Relaxed structures from a DFT study of a Si vacancy near the interface of SiO2 on relaxed Si0.25Ge0.75(001)

They can include metastable forms and reference structures, such as a clean host or a free molecule. Learned potentials proposed many of the starting structures, and made any amorphous part.

A periodic cell (Ge70H4O72Si65, charge +1, net moment 1 μB), relaxed in HSE06:
211
Lattice="11.2212 0 0 0 11.2212 0 0.0683 0.5976 30.4881" pbc="T T T"
O 10.536 5.595 0.148
O 11.109 0.308 0.388
Ge 6.639 1.161 0.522
Ge 1.644 7.419 0.505
O 5.355 9.288 0.481
O 3.561 11.105 0.475
Si 4.774 4.821 0.731
Si 0.945 1.481 0.803
Si 6.663 6.368 0.752
Si 10.057 10.36 0.836
Si 9.613 4.503 0.914
Si 5.863 8.36 1.73
Si 2.731 0.375 1.826
Ge 5.63 2.926 1.948
Ge 2.881 5.809 1.888
Ge 8.316 0.178 2.043
Ge 0.073 8.638 1.983
Ge 11.034 3.034 2.115
Ge 8.285 5.744 2.361
Ge 1.434 4.401 3.348
Ge 4.272 7.26 3.295
Ge 7.027 9.804 3.34
Ge 1.552 10.028 3.331
Ge 4.122 1.601 3.357
Ge 9.681 1.596 3.521
Ge 9.839 7.273 3.451
Ge 6.983 4.171 3.602
Ge 5.554 11.291 4.685
Ge 11.221 0.138 4.76
Si 2.766 2.994 4.801
Ge 5.539 5.728 4.793
Ge 0.012 5.776 4.796
Si 2.891 8.619 4.756
Si 8.456 8.611 4.863
Si 8.41 2.928 5.007
Ge 1.454 7.22 6.134
Ge 6.971 1.456 6.185
Ge 1.35 1.587 6.202
Si 4.138 4.366 6.177
Si 9.839 4.364 6.216
Ge 7.02 7.145 6.157
Si 4.201 9.969 6.16
Si 9.838 9.995 6.2
Ge 5.541 2.909 7.539
Ge 5.607 8.581 7.542
Ge 2.819 0.156 7.553
Ge 2.792 5.755 7.579
Ge 8.48 5.756 7.607
Ge 11.231 8.599 7.568
Ge 8.417 11.346 7.629
Ge 11.131 2.978 7.689
Ge 6.949 4.364 8.912
Ge 4.182 1.554 9.028
Ge 1.416 4.349 9.027
Ge 4.201 7.191 8.963
Ge 9.837 7.204 9.027
Ge 7.025 9.915 9.007
Ge 1.427 9.986 8.996
Ge 9.625 1.619 9.18
Si 2.841 2.992 10.405
Ge 5.622 5.758 10.431
Ge 11.242 5.768 10.414
Si 2.864 8.609 10.42
Si 8.437 8.585 10.408
Ge 5.67 11.391 10.398
Ge 11.216 11.405 10.459
Ge 7.282 1.686 11.523
Ge 1.479 1.611 11.82
Ge 9.811 4.332 11.782
Si 4.223 4.351 11.77
Ge 1.489 7.166 11.772
Ge 7.071 7.172 11.811
Si 9.831 9.938 11.753
Si 4.272 9.973 11.753
Ge 5.793 3.066 13.048
Ge 11.209 8.532 13.102
Ge 2.945 11.385 13.147
Ge 8.53 11.423 13.112
Ge 0.061 3.014 13.247
Ge 2.86 5.718 13.212
Si 8.434 5.741 13.162
Ge 5.608 8.582 13.188
Ge 1.423 9.958 14.418
Ge 4.441 1.608 14.504
Ge 9.851 7.072 14.54
Ge 7.119 9.964 14.524
Ge 9.868 1.609 14.629
Ge 7.054 4.481 14.648
Ge 4.169 7.195 14.64
Ge 1.493 4.364 14.742
Si 2.689 8.601 15.92
Si 8.543 8.563 15.89
Ge 0.122 11.36 15.933
Si 2.976 2.884 15.984
Si 8.464 3.035 15.974
Ge 5.809 11.386 15.97
Ge 0.039 5.821 16.138
Ge 5.613 5.922 16.12
Ge 3.817 10.388 16.993
Si 2.101 0.883 17.072
Si 10.341 9.533 17.092
Si 7.247 1.573 17.33
Si 0.852 7.85 17.256
Si 4.316 4.305 17.363
Si 7.101 7.411 17.4
Ge 9.94 4.202 17.492
H 10.958 3.15 17.957
O 8.442 0.922 18.274
O 7.816 6.297 18.329
O 6.52 8.548 18.439
Si 5.578 2.677 18.538
O 3.325 5.085 18.453
H 4.035 10.053 18.465
O 9.905 9.963 18.618
O 1.901 0.84 18.723
O 4.393 1.617 18.942
O 1.033 7.721 18.899
Si 8.91 5.512 19.218
Si 9.025 11.097 19.366
O 0.928 5.237 19.613
Si 2.956 1.605 19.687
Si 2.417 4.644 19.724
O 2.314 3.063 19.809
O 9.974 6.605 19.775
O 6.237 3.183 19.921
Si 6.671 9.164 19.936
Si 0.352 6.709 19.968
O 7.722 10.383 20.011
O 9.983 0.623 20.455
O 8.156 4.844 20.489
O 5.222 9.693 20.456
Si 6.722 4.275 20.988
O 5.6 5.434 21.044
O 7.157 8.018 20.986
O 3.199 1.014 21.15
O 3.015 5.144 21.121
O 3.994 7.526 21.273
O 0.693 7.143 21.477
Si 4.24 5.99 21.701
Si 4.439 9.014 21.713
Si 10.58 11.491 21.934
O 3.148 9.856 22.168
O 10.08 9.98 22.167
O 0.97 11.483 22.161
O 6.867 3.511 22.386
Si 2.576 11.367 22.351
Si 6.945 8.015 22.597
O 5.559 8.828 22.893
O 9.931 1.268 23.017
Si 0.52 6.912 23.064
O 6.885 6.509 23.161
O 4.211 5.824 23.306
O 8.166 8.694 23.35
O 11.035 5.5 23.39
Si 9.681 9.16 23.485
O 10.766 8.013 23.699
O 3.119 0.666 23.784
O 1.94 7.01 23.808
Si 6.587 3.065 23.908
O 5.223 2.225 24.064
O 7.749 2.04 24.346
Si 9.357 1.972 24.35
O 9.904 3.465 24.383
Si 3.214 6.308 24.488
Si 10.148 5.013 24.649
Si 7.174 5.94 24.654
O 6.564 4.439 24.786
O 8.773 5.842 24.815
O 9.671 10.068 24.782
Si 4.095 1.389 24.859
O 2.802 5.023 25.356
O 3.949 7.387 25.433
O 9.821 1.218 25.705
O 3.203 2.451 25.675
O 6.538 6.997 25.716
O 10.961 5.195 26.026
Si 10.223 10.907 26
O 4.743 11.582 25.951
O 0.612 10.764 26.121
Si 3.216 3.878 26.404
Si 5.198 7.597 26.438
O 5.218 9.162 26.872
O 4.643 4.191 27.089
Si 4.5 10.582 27.215
O 9.574 10.305 27.358
O 2.896 10.425 27.385
Si 1.416 11.019 27.505
O 2.175 3.835 27.613
Si 10.715 5.082 27.605
O 1.32 1.371 27.808
O 5.011 6.716 27.785
O 9.214 5.582 27.974
O 10.928 3.552 28.134
Si 5.225 5.17 28.223
O 0.562 6.076 28.322
Si 1.161 2.861 28.374
O 6.782 4.755 28.367
Si 10.289 9.755 28.695
O 0.626 10.231 28.681
O 5.019 11.156 28.665
O 10.332 8.158 28.872
Si 8.054 5.43 29.083
Si 0.148 7.081 29.521
O 4.502 4.992 29.662
H 7.402 2.335 29.782
O 7.516 6.824 29.766
O 1.527 2.83 29.943
O 9.482 10.379 29.943
O 8.652 4.48 30.274
Si 5.074 11.323 30.296
H 2.725 9.038 30.48

A periodic cell (Ge70H4O72Si65), relaxed in HSE06:
211
Lattice="11.2212 0 0 0 11.2212 0 0.0683 0.5976 30.4881" pbc="T T T"
O 10.534 5.588 0.146
O 11.107 0.314 0.386
Ge 6.632 1.167 0.531
Ge 1.642 7.422 0.522
O 5.35 9.287 0.482
O 3.555 11.106 0.478
Si 4.774 4.825 0.74
Si 0.944 1.486 0.813
Si 6.663 6.372 0.763
Si 10.056 10.368 0.844
Si 9.611 4.504 0.925
Si 5.86 8.365 1.739
Si 2.728 0.376 1.836
Ge 2.881 5.81 1.901
Ge 5.621 2.928 1.962
Ge 0.068 8.645 1.996
Ge 8.313 0.186 2.05
Ge 11.033 3.037 2.127
Ge 8.285 5.748 2.37
Ge 4.273 7.262 3.307
Ge 7.021 9.814 3.348
Ge 1.545 10.036 3.346
Ge 4.111 1.604 3.373
Ge 1.431 4.405 3.364
Ge 9.679 1.601 3.534
Ge 9.837 7.279 3.467
Ge 6.982 4.171 3.61
Ge 5.551 11.3 4.701
Ge 11.214 0.146 4.781
Si 2.753 2.994 4.824
Ge 5.538 5.726 4.804
Ge 11.229 5.779 4.814
Si 2.887 8.622 4.763
Si 8.452 8.627 4.873
Si 8.406 2.932 5.021
Ge 1.452 7.227 6.149
Ge 6.974 1.457 6.208
Ge 1.32 1.604 6.237
Si 4.137 4.364 6.194
Si 9.837 4.364 6.237
Ge 7.018 7.154 6.158
Si 4.191 9.976 6.169
Si 9.824 10.012 6.224
Ge 5.599 8.579 7.542
Ge 2.809 0.167 7.561
Ge 5.546 2.911 7.564
Ge 2.782 5.749 7.591
Ge 8.491 5.786 7.608
Ge 11.225 8.609 7.577
Ge 11.085 2.974 7.75
Ge 8.42 11.366 7.673
Ge 6.947 4.416 8.905
Ge 4.182 1.543 9.044
Ge 1.397 4.363 9.049
Ge 4.191 7.195 8.967
Ge 9.862 7.204 9.05
Ge 7.01 9.909 9.01
Ge 1.41 10.006 9.008
Ge 9.523 1.67 9.313
Si 2.833 2.988 10.401
Ge 5.618 5.777 10.446
Si 2.846 8.608 10.422
Si 8.434 8.582 10.404
Ge 5.644 11.354 10.423
Ge 11.223 5.752 10.475
Ge 11.2 11.417 10.48
Ge 7.329 1.637 11.415
Ge 9.67 4.183 11.541
Ge 1.467 1.626 11.834
Si 4.23 4.335 11.761
Ge 1.49 7.159 11.766
Ge 7.093 7.163 11.827
Si 4.248 9.949 11.757
Si 9.829 9.927 11.761
Ge 5.834 3.033 12.99
Si 8.507 5.688 13.085
Ge 11.213 8.52 13.103
Ge 2.939 11.385 13.146
Ge 8.507 11.41 13.101
Ge 11.224 3.075 13.173
Ge 2.863 5.705 13.205
Ge 5.61 8.572 13.188
Ge 1.42 9.954 14.414
Ge 4.458 1.612 14.475
Ge 9.837 7.052 14.518
Ge 7.122 9.953 14.524
Ge 9.875 1.616 14.582
Ge 7.085 4.476 14.588
Ge 4.173 7.18 14.633
Ge 1.471 4.343 14.708
Si 8.465 3.025 15.941
Si 8.545 8.547 15.882
Si 2.692 8.591 15.91
Ge 0.114 11.367 15.915
Si 2.974 2.878 15.952
Ge 5.807 11.382 15.958
Ge 0.044 5.821 16.115
Ge 5.636 5.901 16.087
Si 2.1 0.879 17.05
Ge 3.814 10.384 16.977
Si 10.341 9.533 17.073
Si 0.85 7.846 17.242
Si 7.252 1.572 17.311
Si 4.322 4.291 17.329
Si 7.106 7.396 17.388
Ge 9.938 4.197 17.459
H 10.953 3.15 17.944
O 8.441 0.924 18.273
O 7.81 6.295 18.343
O 3.346 5.083 18.434
O 6.513 8.532 18.431
Si 5.58 2.671 18.514
H 4.02 10.052 18.453
O 9.912 9.962 18.609
O 1.905 0.839 18.709
O 4.407 1.6 18.934
O 1.026 7.72 18.893
Si 8.914 5.492 19.2
Si 9.027 11.092 19.35
O 0.945 5.228 19.594
Si 2.966 1.598 19.666
Si 2.436 4.639 19.698
O 2.335 3.06 19.796
O 9.978 6.579 19.779
O 6.214 3.188 19.91
Si 6.672 9.156 19.919
Si 0.356 6.694 19.951
O 7.728 10.372 20.001
O 9.978 0.616 20.454
O 8.162 4.823 20.48
O 5.226 9.691 20.45
Si 6.721 4.272 20.97
O 5.614 5.447 21.044
O 7.155 8.017 20.983
O 3.199 1.013 21.137
O 3.027 5.14 21.101
O 3.991 7.527 21.27
O 0.701 7.115 21.468
Si 4.244 5.99 21.688
Si 4.439 9.016 21.704
Si 10.581 11.488 21.926
O 3.149 9.858 22.163
O 10.093 9.976 22.17
O 0.971 11.488 22.157
Si 2.579 11.371 22.339
O 6.856 3.509 22.374
Si 6.943 8.021 22.59
O 5.555 8.828 22.889
O 9.931 1.262 23.016
Si 0.518 6.889 23.051
O 6.889 6.517 23.163
O 4.206 5.821 23.294
O 8.159 8.71 23.343
O 11.04 5.475 23.391
Si 9.683 9.148 23.478
O 10.748 7.981 23.677
O 3.119 0.669 23.776
O 1.931 7 23.81
Si 6.582 3.067 23.895
O 5.222 2.225 24.063
O 7.747 2.044 24.334
Si 9.353 1.963 24.348
O 9.911 3.452 24.407
Si 3.215 6.304 24.48
Si 10.151 5.004 24.654
Si 7.175 5.94 24.651
O 6.56 4.44 24.777
O 8.773 5.832 24.812
O 9.69 10.036 24.79
Si 4.093 1.387 24.857
O 2.812 5.02 25.356
O 3.952 7.387 25.421
O 9.799 1.196 25.701
O 3.204 2.449 25.676
O 6.539 6.995 25.717
O 4.74 11.58 25.949
O 10.961 5.203 26.03
Si 10.221 10.893 26.003
O 0.612 10.771 26.125
Si 3.221 3.876 26.407
Si 5.195 7.595 26.433
O 5.213 9.16 26.869
O 4.647 4.185 27.096
Si 4.498 10.582 27.218
O 9.574 10.295 27.362
O 2.894 10.428 27.383
Si 1.415 11.025 27.509
O 2.177 3.837 27.614
Si 10.716 5.09 27.612
O 1.321 1.377 27.81
O 5.002 6.712 27.777
O 9.214 5.587 27.979
O 10.93 3.558 28.134
Si 5.226 5.171 28.228
O 0.565 6.084 28.324
Si 1.162 2.867 28.381
O 6.786 4.764 28.363
Si 10.29 9.756 28.705
O 0.625 10.236 28.683
O 5.016 11.155 28.667
O 10.335 8.16 28.881
Si 8.055 5.436 29.091
Si 0.153 7.084 29.533
O 4.506 4.997 29.666
H 7.382 2.337 29.781
O 7.513 6.829 29.77
O 1.526 2.835 29.948
O 9.482 10.387 29.946
O 8.651 4.483 30.278
Si 5.071 11.324 30.304
H 2.719 9.036 30.477

A periodic cell (Ge70H4O72Si65, net moment 2 μB), relaxed in HSE06:
211
Lattice="11.2212 0 0 0 11.2212 0 0.0683 0.5976 30.4881" pbc="T T T"
O 10.555 5.582 0.127
O 11.122 0.316 0.37
Ge 6.663 1.169 0.51
Ge 1.663 7.422 0.498
O 5.367 9.293 0.467
O 3.574 11.115 0.456
Si 4.793 4.826 0.729
Si 6.679 6.378 0.748
Si 0.959 1.485 0.804
Si 10.074 10.369 0.833
Si 9.628 4.502 0.908
Si 5.874 8.369 1.724
Si 2.749 0.378 1.818
Ge 5.657 2.933 1.939
Ge 2.902 5.816 1.884
Ge 8.333 0.183 2.04
Ge 0.093 8.647 1.973
Ge 11.051 3.04 2.113
Ge 8.305 5.753 2.35
Ge 4.149 1.607 3.339
Ge 1.455 4.409 3.341
Ge 4.289 7.268 3.295
Ge 7.038 9.811 3.332
Ge 1.572 10.033 3.325
Ge 9.857 7.285 3.439
Ge 9.698 1.602 3.519
Ge 7.002 4.184 3.6
Ge 5.566 11.296 4.679
Ge 0.023 0.143 4.755
Si 2.809 3.008 4.781
Ge 5.559 5.745 4.798
Ge 0.032 5.794 4.78
Si 2.907 8.627 4.756
Si 8.467 8.616 4.852
Si 8.428 2.936 5.004
Ge 1.471 7.229 6.137
Ge 6.971 1.466 6.177
Ge 1.405 1.593 6.164
Si 4.17 4.367 6.182
Si 9.862 4.392 6.192
Ge 7.048 7.155 6.164
Si 4.219 9.974 6.164
Si 9.85 9.998 6.189
Ge 2.838 0.165 7.559
Ge 5.593 2.947 7.558
Ge 11.195 2.994 7.611
Ge 8.463 5.736 7.602
Ge 2.816 5.765 7.58
Ge 5.629 8.595 7.552
Ge 11.234 8.602 7.571
Ge 8.438 11.367 7.611
Ge 4.209 1.573 9.024
Ge 7.178 4.168 9.01
Ge 1.423 4.361 9.017
Ge 4.245 7.171 8.976
Ge 9.828 7.192 9.011
Ge 1.417 10.007 8.998
Ge 7.039 9.953 9.017
Ge 9.638 1.737 9.068
Ge 11.16 0.241 10.43
Si 2.842 2.996 10.398
Ge 5.692 5.678 10.387
Ge 11.199 5.735 10.414
Si 2.858 8.594 10.411
Si 8.431 8.582 10.4
Ge 5.675 11.415 10.429
Ge 7.224 1.719 11.653
Si 4.258 9.972 11.742
Si 9.798 9.967 11.739
Ge 1.46 1.618 11.805
Ge 9.731 4.264 11.755
Si 4.224 4.357 11.761
Ge 1.453 7.154 11.752
Ge 7.056 7.155 11.793
Ge 5.711 3.055 13.113
Ge 11.181 8.543 13.076
Ge 2.917 11.379 13.138
Ge 8.481 11.4 13.146
Ge 0.029 3.007 13.237
Ge 2.838 5.718 13.193
Si 8.41 5.726 13.154
Ge 5.591 8.57 13.177
Ge 1.396 9.954 14.409
Ge 4.375 1.604 14.542
Ge 9.824 7.069 14.519
Ge 7.093 9.933 14.548
Ge 9.847 1.592 14.63
Ge 4.144 7.191 14.63
Ge 1.467 4.353 14.727
Ge 7.018 4.481 14.655
Si 8.517 8.534 15.901
Si 2.663 8.595 15.911
Ge 0.096 11.348 15.938
Si 2.916 2.873 16.014
Si 8.437 3.026 15.967
Ge 5.772 11.37 15.978
Ge 11.238 5.82 16.115
Ge 5.581 5.921 16.125
Ge 3.781 10.377 17.006
Si 2.061 0.869 17.097
Si 10.317 9.517 17.089
Si 0.829 7.837 17.245
Si 7.224 1.562 17.325
Si 4.283 4.297 17.362
Si 7.075 7.394 17.409
Ge 9.916 4.202 17.472
H 10.937 3.158 17.952
O 8.419 0.917 18.281
O 7.774 6.284 18.359
O 6.504 8.544 18.447
Si 5.555 2.67 18.526
O 3.311 5.075 18.476
H 3.987 10.025 18.477
O 9.888 9.954 18.622
O 1.873 0.825 18.755
O 4.373 1.608 18.947
O 1.015 7.702 18.893
Si 8.893 5.496 19.211
Si 9.011 11.091 19.362
O 0.911 5.221 19.633
Si 2.941 1.594 19.697
Si 2.402 4.631 19.74
O 2.301 3.052 19.842
O 9.955 6.591 19.779
O 6.21 3.177 19.916
Si 6.661 9.161 19.937
Si 0.334 6.697 19.963
O 7.713 10.379 20.023
O 9.972 0.615 20.456
O 8.15 4.82 20.49
O 5.216 9.693 20.47
Si 6.71 4.264 20.977
O 5.593 5.43 21.046
O 7.148 8.016 20.991
O 3.001 5.139 21.137
O 3.199 1.002 21.16
O 3.987 7.521 21.273
O 0.678 7.14 21.472
Si 4.233 5.985 21.7
Si 4.432 9.007 21.719
Si 10.573 11.482 21.929
O 3.141 9.845 22.183
O 10.074 9.972 22.17
O 0.963 11.473 22.164
O 6.855 3.5 22.378
Si 2.569 11.358 22.356
Si 6.939 8.009 22.598
O 5.55 8.814 22.902
O 9.928 1.26 23.017
Si 0.509 6.902 23.056
O 6.889 6.501 23.158
O 4.212 5.829 23.307
O 11.024 5.489 23.382
O 8.157 8.692 23.356
Si 9.675 9.151 23.486
O 10.755 7.999 23.699
O 3.107 0.66 23.791
O 1.929 6.997 23.804
Si 6.58 3.057 23.899
O 5.216 2.217 24.055
O 7.743 2.034 24.34
Si 9.351 1.964 24.348
O 9.899 3.456 24.388
Si 3.209 6.306 24.485
Si 10.143 5.006 24.647
Si 7.168 5.931 24.651
O 6.558 4.43 24.779
O 8.767 5.831 24.82
O 9.673 10.058 24.784
Si 4.093 1.383 24.858
O 2.807 5.016 25.352
O 3.937 7.388 25.432
O 9.809 1.208 25.704
O 3.209 2.448 25.679
O 6.527 6.991 25.707
O 4.751 11.579 25.943
O 10.965 5.194 26.016
Si 10.223 10.901 26.001
O 0.614 10.77 26.115
Si 3.225 3.877 26.404
Si 5.19 7.595 26.433
O 5.217 9.16 26.863
O 4.653 4.192 27.084
Si 4.506 10.584 27.212
O 9.579 10.297 27.357
O 2.9 10.435 27.374
Si 1.42 11.027 27.499
O 2.185 3.838 27.613
Si 10.725 5.09 27.6
O 1.321 1.379 27.798
O 5.006 6.716 27.779
O 9.223 5.59 27.964
O 10.937 3.561 28.129
Si 5.235 5.172 28.222
O 0.575 6.09 28.301
Si 1.168 2.867 28.376
O 6.795 4.768 28.35
Si 10.298 9.756 28.698
O 0.634 10.236 28.673
O 5.032 11.16 28.654
O 10.345 8.16 28.871
Si 8.065 5.439 29.078
Si 0.169 7.084 29.516
O 4.517 4.99 29.658
H 7.418 2.325 29.756
O 7.526 6.833 29.753
O 1.54 2.834 29.939
O 9.492 10.387 29.939
O 8.663 4.485 30.263
Si 5.091 11.331 30.291
H 2.737 9.038 30.452

A periodic cell (Ge70H4O72Si65, charge -1, net moment 1 μB), relaxed in HSE06:
211
Lattice="11.2212 0 0 0 11.2212 0 0.0683 0.5976 30.4881" pbc="T T T"
O 10.538 5.571 0.113
O 11.116 0.31 0.358
Ge 6.661 1.16 0.519
Ge 1.658 7.411 0.505
O 5.363 9.279 0.46
O 3.567 11.103 0.452
Si 4.791 4.815 0.732
Si 6.675 6.366 0.749
Si 0.954 1.473 0.807
Si 10.072 10.361 0.835
Si 9.62 4.487 0.907
Si 5.868 8.357 1.724
Si 2.743 0.364 1.82
Ge 5.649 2.923 1.945
Ge 2.9 5.804 1.888
Ge 8.331 0.17 2.046
Ge 0.087 8.639 1.976
Ge 11.045 3.029 2.111
Ge 8.299 5.736 2.348
Ge 4.139 1.594 3.338
Ge 1.446 4.4 3.341
Ge 4.286 7.26 3.299
Ge 7.031 9.795 3.331
Ge 1.57 10.022 3.33
Ge 9.851 7.268 3.435
Ge 9.697 1.59 3.526
Ge 6.993 4.176 3.608
Ge 5.556 11.281 4.675
Ge 0.021 0.127 4.764
Si 2.796 2.995 4.777
Ge 5.549 5.738 4.809
Ge 0.031 5.788 4.782
Si 2.901 8.615 4.765
Si 8.459 8.593 4.848
Si 8.423 2.925 5.007
Ge 6.958 1.448 6.167
Ge 1.404 1.583 6.171
Si 4.147 4.356 6.181
Si 9.861 4.388 6.19
Ge 7.045 7.143 6.178
Ge 1.466 7.219 6.152
Si 4.214 9.963 6.173
Si 9.844 9.967 6.183
Ge 5.581 2.944 7.538
Ge 2.839 0.158 7.574
Ge 11.192 2.986 7.607
Ge 8.455 5.717 7.609
Ge 2.802 5.75 7.599
Ge 5.627 8.589 7.568
Ge 11.223 8.583 7.589
Ge 8.438 11.345 7.585
Ge 4.219 1.571 9.03
Ge 9.562 1.773 9.024
Ge 7.229 4.067 8.992
Ge 1.392 4.358 9.045
Ge 4.254 7.148 8.991
Ge 9.828 7.157 9.039
Ge 1.4 10.01 9.011
Ge 7.04 9.959 9.026
Ge 11.123 0.279 10.421
Si 2.838 2.99 10.402
Ge 5.732 5.637 10.382
Si 2.851 8.583 10.421
Si 8.429 8.575 10.403
Ge 5.716 0.234 10.456
Ge 11.113 5.645 10.486
Ge 7.297 1.804 11.69
Ge 9.526 4.057 11.687
Ge 1.418 7.12 11.732
Si 4.268 9.983 11.731
Si 9.795 9.975 11.738
Ge 1.433 1.643 11.819
Si 4.227 4.356 11.763
Ge 7.079 7.13 11.807
Ge 5.716 3.077 13.137
Si 8.466 5.701 13.149
Ge 11.184 8.544 13.072
Ge 2.911 11.385 13.126
Ge 11.222 3.075 13.225
Ge 2.834 5.722 13.191
Ge 5.599 8.569 13.166
Ge 8.5 11.417 13.161
Ge 1.398 9.956 14.404
Ge 4.375 1.61 14.539
Ge 9.818 7.078 14.524
Ge 7.102 9.94 14.543
Ge 9.882 1.609 14.635
Ge 4.146 7.196 14.623
Ge 1.469 4.344 14.73
Ge 7.032 4.513 14.664
Si 8.524 8.545 15.909
Si 2.666 8.6 15.908
Ge 0.107 11.349 15.946
Si 2.925 2.879 16.02
Si 8.441 3.03 15.964
Ge 5.775 11.373 15.971
Ge 11.25 5.832 16.113
Ge 5.582 5.936 16.133
Ge 3.788 10.378 17.005
Si 2.073 0.871 17.1
Si 10.325 9.521 17.096
Si 0.834 7.84 17.248
Si 7.228 1.564 17.319
Si 4.292 4.302 17.366
Si 7.076 7.407 17.412
Ge 9.917 4.214 17.465
H 10.931 3.176 17.974
O 8.416 0.918 18.292
O 7.771 6.306 18.38
Si 5.567 2.677 18.524
O 3.318 5.065 18.496
O 6.506 8.559 18.458
H 3.992 10.026 18.478
O 9.898 9.957 18.636
O 1.883 0.829 18.764
O 1.028 7.706 18.903
O 4.383 1.623 18.966
Si 8.898 5.506 19.208
Si 9.016 11.094 19.364
Si 2.949 1.597 19.703
O 0.915 5.222 19.653
Si 2.404 4.628 19.754
O 9.961 6.598 19.788
O 2.3 3.049 19.877
O 6.23 3.177 19.919
Si 6.668 9.17 19.944
Si 0.339 6.702 19.964
O 7.725 10.382 20.044
O 9.977 0.62 20.463
O 8.161 4.833 20.499
O 5.225 9.703 20.488
Si 6.724 4.266 20.976
O 7.15 8.02 21
O 5.599 5.424 21.058
O 3.208 0.994 21.166
O 3.003 5.142 21.153
O 3.999 7.521 21.281
O 0.679 7.149 21.479
Si 4.24 5.984 21.706
Si 4.44 9.008 21.729
Si 10.579 11.481 21.93
O 3.145 9.839 22.196
O 10.082 9.969 22.172
O 0.968 11.471 22.173
O 6.869 3.501 22.381
Si 2.575 11.354 22.359
Si 6.943 8.01 22.604
O 5.554 8.813 22.917
O 9.933 1.255 23.023
Si 0.512 6.906 23.059
O 6.895 6.501 23.164
O 4.219 5.832 23.316
O 11.027 5.492 23.388
O 8.162 8.692 23.363
Si 9.679 9.153 23.489
O 10.759 8.001 23.71
O 3.113 0.657 23.797
O 1.931 6.999 23.809
Si 6.587 3.056 23.898
O 5.222 2.217 24.055
O 7.746 2.028 24.344
Si 9.354 1.962 24.349
O 9.895 3.458 24.379
Si 3.21 6.306 24.489
Si 10.145 5.005 24.649
Si 7.172 5.93 24.655
O 6.566 4.427 24.782
O 8.771 5.833 24.826
O 9.673 10.066 24.783
Si 4.098 1.383 24.859
O 2.8 5.015 25.352
O 3.936 7.385 25.441
O 9.817 1.213 25.708
O 3.213 2.449 25.676
O 6.528 6.988 25.711
O 4.758 11.581 25.946
O 10.967 5.181 26.018
Si 10.227 10.904 26.002
O 0.618 10.768 26.111
Si 3.224 3.878 26.405
Si 5.192 7.593 26.439
O 5.221 9.16 26.861
O 4.652 4.198 27.078
Si 4.51 10.584 27.216
O 9.584 10.297 27.356
O 2.904 10.43 27.366
Si 1.423 11.022 27.497
O 2.185 3.832 27.614
Si 10.724 5.081 27.603
O 1.326 1.375 27.791
O 5.009 6.715 27.784
O 9.22 5.578 27.959
O 10.939 3.551 28.129
Si 5.236 5.169 28.224
O 6.795 4.761 28.34
O 0.574 6.081 28.3
Si 1.171 2.86 28.38
Si 10.301 9.75 28.698
O 0.637 10.231 28.668
O 5.031 11.157 28.655
O 10.349 8.153 28.858
Si 8.064 5.429 29.077
Si 0.167 7.076 29.518
O 4.516 4.98 29.655
O 7.523 6.822 29.749
H 7.409 2.307 29.755
O 1.543 2.823 29.94
O 9.493 10.377 29.936
O 8.659 4.469 30.254
Si 5.089 11.323 30.298
H 2.725 9.023 30.437
